Calculated properties

compound; space group; system; functional; calculated energy gap [eV]
ordered Ta0.5Nb0.5TiSi2; #47; at 2.5 GPa; vdW-DF-cx; 0.0